Calculated properties

## ZrTiMo2Si4 in Pmm2, orthorhombic
DFT (PBE) results
formation energy from the elements: -0.33 eV/atom

## ZrGeO4 in I-4m2, tetragonal
PET-OMAD-S (machine-learned potential) results
VRH shear modulus G: 55.61 GPa
polycrystalline Young's modulus (Hill): 151.1 GPa
stiffness matrix element C11: 299.6 GPa
stiffness matrix element C12: 105.1 GPa
stiffness matrix element C13: 135.2 GPa
stiffness matrix element C33: 251.6 GPa

## Hf4CN in I-4m2, tetragonal, -2.25% biaxial strain parallel to (001), zero out-of-plane strain
PET-OMat-S (machine-learned potential) results
E(ε) − E(0): 24.18 meV per atom
mean in-plane stress (negative in compression): -11.33 GPa

## FeCoPd2 in Pmmm, orthorhombic
DFT (PBEsol) results
magnetic moment: 1.38 Bohr magnetons per atom